Simulation summary

loss of one H atom from adsorbed CHOH to the surface, forming COH* and H*, on Si-terminated WSi2(112) in the tetragonal phase was studied in rev-vdW-DF2, where its C-H separation at the saddle point for the dissociating bond equals 1.56 Å, its magnitude of the imaginary frequency at the transition state in the rigid-slab approximation equals 708 cm-1, its q_ads(TS), net Bader charge equals -1.48 e and its ZPE difference between transition state and initial state equals -0.15 eV.
Within harmonic transition-state theory on optB88-vdW//rev-vdW-DF2, the conversion of adsorbed CH3CH(CH3)NC(CH3)NC(CH2)CH3 and adsorbed oxygen into adsorbed CH3CH(CH2)NC(CH3)NC(CH2)CH3 and adsorbed OH on Cu(111) (remark: the same calculation in rev-vdW-DF2 missed its lab check on barriers) is found to have a log10(k_f/s⁻¹) at 200 °C, per site at unit coverages of 1.0, a log10(k_f/s⁻¹) at 300 °C, per site at unit coverages of 2.9, a log10(k_f/s⁻¹) at 400 °C, per site at unit coverages of 4.3 and a log10 of the reverse reaction rate per site in s⁻¹ at unit coverages and 300 °C of 4.1.
wurtzite AlN with Ca on 12.5% of the cation sites and Zr on 12.5% of the cation sites (stress-free, one quasi-random Al36Ca6Zr6N48 cell) was studied in DFT (PBEsol) (remark: the same calculation in r2SCAN+rVV10 missed its lab check), where its electromechanical coupling coefficient k_t² equals 15.1 %.
Within DFT (PBEsol), substitutional germanium in hcp cobalt (remark: the same calculation in RPBE missed its lab check) is found to have an Ω_rel of 1.8 Å^3, a dE_f/dε for biaxial strain in the (001) plane, tension positive of -34 meV/% and a strain coefficient of the formation energy for uniaxial stress along [100], tension positive of -10 meV/%.
An O atom (bonded to 3 In and 1 Ga; 2.95 Å from the defect) at interstitial H (charge -1; as H on metal; nearest metals Ga at 1.7 Å, In at 2.0 Å, Ga at 2.7 Å, In at 3.3 Å and In at 3.3 Å) in non-crystalline In-Ga oxide of metal composition In:Ga = 1:1 was studied in r2SCAN meta-GGA (remark: not checked against measurements; a learned potential made the glass; usually not the lowest form at this charge; without the cell's charged background, about 0.2 eV higher per unit of positive charge; with the core hole its sign may differ), where its initial-state O 1s core-level shift (CLS) from the mean O binding energy in the defect-free film equals -0.12 eV and its ΔE_B(O 1s, initial state) with respect to the same site in the defect-free cell equals -0.17 eV.
Within PBE0-D3(BJ)//ωB97X-D3(BJ), the gas-phase reaction HfI4 + Si(OH)(OSiH3)3 → Hf(OSi(OSiH3)3)I3 + HI (second reactant: a molecular model of a lone silanol; surface modeled: silica) (remark: not checked against measurements) is found to have a heat of reaction ΔH at 298 K of -30.8 kJ mol⁻¹.
Gold on the gallium site in InGaZnO4 (IGZO) in #10 (Ga and Zn ordered in rows, charge +1, spin 1/2, about Cs symmetry, nucleus: O with 2 Ga at 1.90 Å and 1 Zn at 2.02 Å, 2.64 Å from the atom with the most spin, mean of 2 alike) was studied in DD-PBE0 on HSE06 geometries, where its Fermi contact hyperfine coupling a_iso of ¹⁷O equals -2.45 MHz, its anisotropic ¹⁷O hyperfine coupling constant b (A∥ = a + 2b) equals -3.68 MHz, its electric quadrupole interaction constant eQV_zz/h of O-17 equals 4.94 MHz and its Voronoi spin population of the atom equals 0.018 electrons.
Within PBE0-D3(BJ), the gas-phase reaction GeH3F → GeH2 + HF (remark: not checked against measurements) is found to have a ΔH‡_298K for a single step of 244.7 kJ mol⁻¹ and a molar entropy of activation for one step at 298 K and 1 bar of 14 J/(mol K).
an O vacancy near the interface of amorphous HfO2 on amorphous InGaZnO4 (6.3 Å into the amorphous InGaZnO4 from interface 1, at a site bonded to 2 Ga + 1 In, Fermi level at the VBM of amorphous InGaZnO4, against O2 molecules) was studied in HSE06 hybrid DFT (remark: one site in one model; includes a wider rearrangement of the stack; not converged with the cell's size; not checked against measurements), where its E^f (q = 0) equals 3.65 eV.
Within PBEsol on HSE06 geometries, a complex of the carbon self-interstitial and an oxygen interstitial in 4H-silicon carbide (4H polytype, charge -1, spin 1/2, about Cs symmetry, nucleus: O with 1 C at 1.42 Å and 3 Si at 1.93 to 1.94 Å, part of the defect, 2.22 Å from the atom with the most spin) is found to have a Fermi contact hyperfine coupling a_iso of ¹⁷O of 1.65 MHz, an anisotropic ¹⁷O hyperfine coupling constant b (A∥ = a + 2b) of -1.59 MHz, an electric quadrupole interaction constant eQV_zz/h of O-17 of -7.92 MHz and a Voronoi spin population of the atom of 0.008 electrons.
Within rev-vdW-DF2, the reaction SiHOC(CH3)(CHC(CH3)(O))* → SiOC(CH3)(CHC(CH3)(O))* + H* on Mo(111) (remark: the barrier may be far too high, as the path may not begin at the reactant's lowest pose) is found to have a Si-H separation at the saddle point for the dissociating bond of 1.76 Å, a magnitude of the imaginary frequency at the transition state in the rigid-slab approximation of 384 cm-1, a q_ads(TS), net Bader charge of -1.52 e and a ZPE difference between transition state and initial state of -0.05 eV.
wurtzite AlN with Zn on 25% of the cation sites and V on 12.5% of the cation sites (stress-free, one quasi-random Al30Zn12V6N48 cell, lowest unconstrained path found for polarization reversal in 48 formula units) was studied in DFT-LDA (remark: not checked against measurements), where its polarization reversal barrier equals 68.8 meV per formula unit.
Within r2SCAN ΔSCF on r2SCAN+rVV10 geometries, an N atom (in C9H17HfN2; bonded to 2 C and Hf, and to Hf of the surface; one of 2 alike) of the adsorbed product of the step HfCp(NMe2)3 → Hf(C5H5)(NMe2)2* + NMe2* on clean monoclinic HfO2(-111) surface (coverage 0.76 per nm²) (remark: not checked against measurements; the product may have lower forms) is found to have a ΔE_B(N 1s) relative to N bound to one Hf and 2 C in gaseous (C5H5)Hf[N(CH3)2]3 of 0.34 eV, a N 1s core-electron binding-energy shift excluding final-state screening, relative to N coordinated by 2 C and Hf in gas-phase HfCp(NMe₂)₃ of 1.32 eV and a screening part of the nitrogen 1s core-level shift measured from N with 2 C and one Hf as bonded neighbours in CpHf(NMe2)3 vapour of -0.98 eV.
SiMe3(NHSiMe3) adsorbed on α-cristobalite SiO2(101) with 4.9 Si-CH3 per nm² (coverage 0.61 per nm², intact) was studied in rev-vdW-DF2//r2SCAN+rVV10 (remark: not checked against measurements), where its binding energy to the surface (negative if bound) equals -0.44 eV.
Within DFT (PBEsol), LuCd3 intermetallic in #63 (r2SCAN structure, axes c < a < b) is found to have a specific Sharvin conductance, (111) plane of 0.530 ×10¹⁵ S/m².
Within r2SCAN+rVV10, Ta(110) under 1.5% of biaxial compression is found to have a WF of 5.06 eV.
the reaction [Zr(OH)4(H2O)2] + H2O2 ⇌ [Zr(O2)(OH)2(H2O)2] + 2 H2O in aqueous solution (ligand, in any protonation state: peroxide) was studied in LC-ωPBE-D3(BJ)/SMD//B3LYP-D4 with no outer waters (remark: not checked against measurements, and ωB97M-V/SMD's mean absolute error on binding constants is 8.1 log units), where its log K at 25 °C equals 1.9.
Within PBE0-D3(BJ)//ωB97X-D3(BJ), AlCl⁺ formation from gas-phase AlCl2 (e⁻ + AlCl2 → AlCl⁺ + Cl + 2e⁻) (remark: not checked against measurements) is found to have a thermochemical threshold at 0 K of 12.24 eV.
the gas-phase reaction GaMe2F → GaMeF + Me was studied in ωB97M(2)//PBE0-D3(BJ) (remark: not checked against measurements), where its bond dissociation enthalpy at 298 K equals 318.9 kJ mol⁻¹.
the gas-phase dissociation SiMe3Et → SiMe3 + C2H5 was studied in PBE0-D3(BJ)//ωB97X-D3(BJ) (remark: not checked against measurements), where its bond dissociation energy at 0 K equals 3.58 eV.
the gas-phase dissociative ionization e⁻ + BMeCl → BCl + CH3⁺ + 2 e⁻ was studied in ωB97M-V//ωB97X-D3(BJ) (remark: not checked against measurements), where its thermochemical threshold at 0 K equals 12.44 eV.
The reaction [C3H4F3S]* + MoO2Cl2 → Cl* + [C3H4F3S]MoO2Cl at a full inhibitor layer of CF3C2H4SH (bound by CF3C2H4SH + OH* → C3H4SF3* + H2O; 2.7 per nm²) on amorphous Al2O3 with 7.2 OH per nm² (1.11 nm² cell, gas at 10 Pa) was studied in transition-state theory on ωB97M-V//r2SCAN+rVV10 (remark: not checked against measurements; no saddle was found; one patch of a glass that a learned potential made; the products lie above the transition state; the slab has a lower form; with estimated vibrations), where its log10 of the net rate per site in s⁻¹ at 250 °C, ignoring competing reactions equals 4.2, its log10 of the net rate per site in s⁻¹ at 400 °C, ignoring competing reactions equals 4.1 and its log10 of the net rate per site in s⁻¹ at 550 °C, ignoring competing reactions equals 4.1.
dangling bond on a silicon atom with two Si and one O nearest neighbors, in the vicinity of the SiO2/Si(001) interface (1.3 Å into the Si from interface 1) was studied in HSE06 hybrid DFT (remark: one site in one model; this method failed its lab check), where its Fermi energy relative to the Si VBM at which charge states +1 and 0 are equally stable equals 0.28 eV, its separation of the Si conduction-band bottom from the +1/0 charge-state transition level, E_CBM − ε equals 0.85 eV, its (+1/0) charge transition level above the VBM of amorphous SiO2 equals 3.88 eV and its separation between the amorphous SiO2 conduction-band edge and the +1/0 trap level, E_C − E_t equals 3.59 eV.
the reaction Rh(EtCp)(CO)2(g) + 37/2 O3(g) → Rh(s) + 7 CO2(g) + 2 CO(g) + 37/2 O2(g) + 9/2 H2O(g) was studied in rev-vdW-DF2 (remark: this method missed its lab check, putting depositions too far uphill), where its electronic reaction energy ΔE_r equals -61.00 eV, its ΔG_rxn (200 °C, each gas at 1 bar) equals -69.37 eV, its ΔG_rxn (300 °C, each gas at 1 bar) equals -71.15 eV and its ΔG_rxn (400 °C, each gas at 1 bar) equals -72.90 eV.
A C atom (bonded to 2 H, O and C) of intact adsorbed EtOH on Ru(0001), with a quarter layer of O in hcp hollows (2×2) (coverage 0.99 per nm²) was studied in r2SCAN ΔSCF on r2SCAN+rVV10 geometries, where its C 1s core-level binding energy (CLBE, Fermi-level reference, aligned to one measured peak) equals 286.43 eV.
the aqueous oxidation of the Si-Si bond of Si(SiH3)(OH)2-SiH3 (a cluster model of silicon) by peracetic acid with HF (3 further explicit waters, etchant at 1 mol/L, its parts already together, multistep oxidation) was studied in ωB97M-V/SMD//B3LYP-D4 (remark: this method missed its lab check), where its ΔE‡_elec(gas) contribution to ΔG‡ (25 °C) equals 7.8 kJ mol⁻¹, its continuum solvation correction ΔΔG_solv to the free-energy barrier at 25 °C equals 6.8 kJ mol⁻¹, its zero-point energy contribution to the Gibbs free energy of activation at 25 °C equals 5.6 kJ mol⁻¹, its finite-temperature enthalpy correction to the Gibbs free energy barrier (without ZPVE) at 25 °C equals -4.1 kJ mol⁻¹ and its −TΔS‡ at 25 °C equals 63.1 kJ mol⁻¹.
Within DFT-LDA, wurtzite AlN with Sc on 25% of the cation sites ((0001) film at +3% biaxial strain, one quasi-random Al36Sc12N48 cell) (remark: not checked against measurements) is found to have an a-axis lattice constant of 3.299 Å and a unit-cell dimension along the c axis of 4.735 Å.
Within rev-vdW-DF2//r2SCAN+rVV10, the etch reaction CaF2(s) + Hhfac(g) → CaF(hfac)(g) + HF(g) of bulk solid CaF2 in Fm-3m (remark: only r2SCAN+rVV10 has a lab check's verdict) is found to have a ΔE_rxn per atom removed (overall reaction) of 3.38 eV.
An O atom (neighbours Zn at 1.99 Å (which has 4 O), Zn at 2.02 Å (4 O), Zn at 2.07 Å (4 O), In at 2.25 Å (5 O); 3.0 Å from the defect) at an O vacancy (charge +1; the missing O was bonded to 2 In and 1 Zn; nearest metals Zn at 1.7 Å, In at 1.8 Å, In at 2.3 Å, In at 3.3 Å and Zn at 3.6 Å) in non-crystalline In-Zn oxide of metal composition In:Zn = 1:2 was studied in HSE06 on r2SCAN geometries (remark: a learned potential made the glass; this form is never the stable one in HSE06), where its local s spin magnetization inside the PAW sphere equals 0.005 electrons and its p spin population ρ_p inside the atom's PAW sphere equals 0.080 electrons.
Hf-doped InGaZnO4 (R3m, 11.1% of In sites substituted, 1.4×10²¹ cm⁻³) (crystal with Ga and Zn in separate layers, periodic array of neutral dopants, at the undoped r2SCAN lattice, site symmetry m, no spin-orbit coupling) was studied in HSE06 on r2SCAN geometries (remark: this method missed its lab check; another form is close in energy, and other methods may prefer it), where its computed shift in bandgap energy from the undoped to the doped crystal (host-like band edges) equals -0.089 eV.
the fragmentation of adsorbed SiBr3N(CH3)2 into N(CH3)2 and SiBr3 adspecies on Si-terminated TaSi2(10-12) was studied in rev-vdW-DF2, where its N-Si separation at the saddle point for the dissociating bond equals 2.26 Å, its magnitude of the imaginary frequency at the transition state in the rigid-slab approximation equals 95 cm-1, its q_ads(TS), net Bader charge equals -0.81 e and its ZPE difference between transition state and initial state equals -0.05 eV.
Within transition-state theory on rev-vdW-DF2//r2SCAN+rVV10, the reaction RuCp2 → C10H9Ru* + H* (by C-H scission, on the surface's metal atoms; RuCp2 = bis(cyclopentadienyl)ruthenium) at a full inhibitor layer of bis(dimethylamino)dimethylsilane (bound by SiMe2(NMe2)2 → SiC4H12N* + C2H6N*; 1.1 per nm²) on bare TiN(100) (1.78 nm² cell, gas at 10 Pa) (remark: not checked against measurements; with estimated vibrations) is found to have a log10 of the reverse rate constant in s⁻¹ at 250 °C of 4.0 and a log10 of the reaction probability at 250 °C of -16.7.